First-principles data

* Sn7Ru3 (No. 229), substitutional palladium on the ruthenium site, sublattice concentration 1/12: r2SCAN+rVV10 energy of substitution -0.8 eV
* AlCu4CoRu2 (No. 160), substitutional lead on the aluminum site, sublattice concentration 1/4: DFT-PBEsol density of states within about 0.4 eV of the Fermi energy 0.795 states/eV per atom, spin polarization around the Fermi energy -14.84 %, M_tot per cell 9.116 μB, maximum atom-resolved spin moment 1.615 μB
* HfNbAu (P4/nmm), Ta substituting for Hf, 1 in 8: r2SCAN-L density of states within about 0.4 eV of the Fermi energy 0.781 states/eV per atom
* TaLa2N3O (No. 71), (100) facet, 7.9 Å thin film: r2SCAN+rVV10 VBM depth below vacuum 3.1 eV
* Ti2Si (No. 194): mBEEF calculated band gap E_g 0.0 eV
* L21 InCu2Er: GAM density of states within about 0.4 eV of the Fermi energy 2.626 states/eV per atom, spin polarization around the Fermi energy -82.73 %, maximum atom-resolved spin moment 2.349 μB
* BaLaPd2As2 (P-3m1), neutral O interstitial, 24-atom cell, from the pure elements: SevenNet-0 (machine-learned potential) defect formation energy -2.2 eV
* ordered Hf1.5Zr0.5Co (No. 26), (110) facet, 7.6 Å thin film: DFT-r2SCAN γ_surf 2.2 J m⁻²
* Al5PtIr4 (No. 123), (110) facet, 8.3 Å thin film: MS-B86bl workfunction 5.0 eV
* ZrSi2 (No. 11): DFT-r2SCAN elastic Debye temperature θ_D 579.9 K; vs observed: ZrSi2 (Cmcm): Debye temperature = 678 K
* Y2RuCo (Fm-3m), (110) surface, 14.1 Å film: DFT-r2SCAN calculated band gap E_g 0.0 eV
* Zr4Mg3 (No. 139): HSEsol calculated band gap E_g 0.0 eV